First-principles data

| Crystal | Method | Remark | Result |
|---|---|---|---|
| orthorhombic In₄Se₃(010) on top of zinc-blende BeTe(100) | r²SCAN+rVV10 | - | work of separation per unit area 0.38 J m⁻²; closest atomic contact across the interface 2.40 Å; interface dipole -1.08 eV |
| ScNi₂/BAs(110) Schottky contact | r²SCAN with HSE06 band edges | this method failed its lab check | electron barrier height 1.27 eV; hole barrier height 0.49 eV |
| orthorhombic YGe(010) on top of orthorhombic CaSO₄(100) | r²SCAN+rVV10 | - | closest atomic contact across the interface 2.38 Å; interface dipole 0.05 eV |
| P-3c1 Mg4Nb2O9(0001) on R-3m GeSb2Te4(0001) | r²SCAN+rVV10 | - | work of separation per unit area 0.40 J m⁻²; closest atomic contact across the interface 3.03 Å; interface dipole -0.17 eV |
| Ia-3 Y2O3(110) on F-43m BN(110) | r²SCAN+rVV10 | - | work of separation per unit area 1.79 J m⁻²; closest atomic contact across the interface 1.48 Å; interface dipole -3.15 eV |
| Pm-3m LaSn3(100) on C2/m Ta2Te3(20-1) | r²SCAN+rVV10 | - | work of separation per unit area 1.00 J m⁻²; closest atomic contact across the interface 3.16 Å; contact potential difference Φ(LaSn₃) − Φ(Ta₂Te₃) -1.60 eV |
| Ba₀.₅Pb₀.₅Zr₀.₂₅Ti₀.₇₅O₃/NaTaO₃, coherently strained to (001)-oriented KTaO₃ | a dielectric-dependent hybrid + spin-orbit coupling | this method failed a lab check: barrier for electrons | electron barrier from Ba₀.₅Pb₀.₅Zr₀.₂₅Ti₀.₇₅O₃ into NaTaO₃ 0.574 eV |
| largely disordered BeW on amorphous Al2O3 with 4.5 O/nm² between them | r²SCAN with HSE06 band edges | a learned potential made the glass; doubtful | hole barrier height 4.012 eV |